DFT results

Task: estimate the GGA-PBEsol result for Ga2O3 [C2/m] (β-gallia-type structure, axes b < c < a, β = 104°, in uniaxial strain normal to (010), lateral lattice held) (remark: past the first instability in r2SCAN).
Answer: true stress σ at a tensile strain of 24% 31.3 GPa

Q: What does r²SCAN give for a periodically ordered alloy containing 1 Au_Cu per 16 Cu lattice sites in copper [Fm-3m] (neutral Im-3m Cu₁₅Au cell, [110] uniaxial tensile loading, all other stresses relaxed to zero)?
A: The true stress σ at a tensile strain of 10% is 4.21 GPa.

Task: estimate the RPBE result for PtAl2 [Fm-3m] (fluorite-type structure, under a constant hydrostatic pressure of 8 GPa, in tension along [111], other stresses relaxed, stress and strain counted from the hydrostatic state) (remark: past the first instability in r2SCAN).
Answer: true stress σ at a tensile strain of 25% 18.4 GPa, true stress σ at a tensile strain of 27.5% 19.6 GPa, true stress σ at a tensile strain of 30% 20.4 GPa, true stress σ at a tensile strain of 32.5% 21.1 GPa, true stress σ at a tensile strain of 33.8% 21.0 GPa and true stress σ at a tensile strain of 35% 19.9 GPa

Q: What does r²SCAN give for a periodically ordered alloy containing 1 Hf_W per 16 W lattice sites in tungsten [Im-3m] (charge-neutral W₁₅Hf cell with Pm-3m symmetry, uniaxial tensile loading along [100], all other stress components relaxed to zero)?
A: The true stress σ at a tensile strain of 15% is 31.5 GPa, the true stress σ at a tensile strain of 17.5% is 31.4 GPa and the true stress σ at a tensile strain of 20% is 29.5 GPa.

Task: estimate the RPBE result for a periodically ordered alloy containing 1 Sc_Mo per 16 Mo lattice sites in molybdenum [Im-3m] (charge-neutral Mo₁₅Sc cell with Pm-3m symmetry, uniaxial tensile loading along [100], all other stress components relaxed to zero).
Answer: true stress σ at a tensile strain of 13.2% 25.0 GPa, true stress σ at a tensile strain of 15% 24.6 GPa and true stress σ at a tensile strain of 17.5% 23.3 GPa

Q: What does GGA-PBEsol give for cobalt [P6₃/mmc] (stretched along [2-1-13], otherwise unconstrained)?
A: The true stress σ at a tensile strain of 1% is 3.19 GPa, the true stress σ at a tensile strain of 2.5% is 7.50 GPa, the true stress σ at a tensile strain of 5% is 13.6 GPa and the true stress σ at a tensile strain of 7.5% is 17.7 GPa.

Q: What does GGA-PBEsol give for ruthenium [Fm-3m] (under uniaxial strain perpendicular to (111), in-plane lattice parameters fixed) (remark: past the first instability in r2SCAN)?
A: The true stress σ at a tensile strain of 6% is 32.6 GPa, the true stress σ at a tensile strain of 9% is 43.1 GPa, the true stress σ at a tensile strain of 12% is 50.2 GPa, the true stress σ at a tensile strain of 15% is 54.5 GPa, the true stress σ at a tensile strain of 18% is 56.5 GPa and the true stress σ at a tensile strain of 21% is 56.7 GPa.

Task: estimate the GGA-PBEsol result for aluminum arsenide [F-43m] (stretched along [221], otherwise unconstrained).
Answer: true stress σ at a tensile strain of 1% 1.15 GPa, true stress σ at a tensile strain of 2.5% 2.80 GPa, true stress σ at a tensile strain of 5% 5.38 GPa, true stress σ at a tensile strain of 7.5% 7.70 GPa, true stress σ at a tensile strain of 10% 9.71 GPa and true stress σ at a tensile strain of 12.5% 11.4 GPa

Task: estimate the GGA-PBEsol result for zirconium trialuminide [I4/mmm] (D0_23, relaxed tension along [110]).
Answer: true stress σ at a tensile strain of 1% 2.29 GPa, true stress σ at a tensile strain of 2.5% 5.33 GPa, true stress σ at a tensile strain of 5% 9.53 GPa, true stress σ at a tensile strain of 7.5% 12.7 GPa, true stress σ at a tensile strain of 10% 14.8 GPa and true stress σ at a tensile strain of 12.5% 16.2 GPa

Task: estimate the GGA-PBEsol result for Ni3Al [Pm-3m] (L12 structure, in tension along [111], other stresses relaxed) (remark: past the first instability in PBEsol).
Answer: true stress σ at a tensile strain of 12.5% 29.5 GPa, true stress σ at a tensile strain of 15% 32.3 GPa, true stress σ at a tensile strain of 17.5% 34.4 GPa, true stress σ at a tensile strain of 20% 35.8 GPa, true stress σ at a tensile strain of 22.5% 36.5 GPa and true stress σ at a tensile strain of 25% 36.8 GPa

Q: What does RPBE give for RuSi [Pm-3m] (in uniaxial strain normal to (100), lateral lattice held)?
A: The true stress σ at a tensile strain of 1.2% is 5.50 GPa, the true stress σ at a tensile strain of 3% is 12.9 GPa, the true stress σ at a tensile strain of 6% is 23.1 GPa and the true stress σ at a tensile strain of 9% is 30.2 GPa.

Task: estimate the GGA-PBEsol result for molybdenum disilicide [P6₂22] (C40 structure, uniaxial tension along [10-10], all other stress components relaxed) (remark: treated as a metal, though r2SCAN gives it a small gap).
Answer: true stress σ at a tensile strain of 14% 25.1 GPa, true stress σ at a tensile strain of 15% 25.0 GPa, true stress σ at a tensile strain of 16.2% 24.7 GPa and true stress σ at a tensile strain of 17.5% 23.7 GPa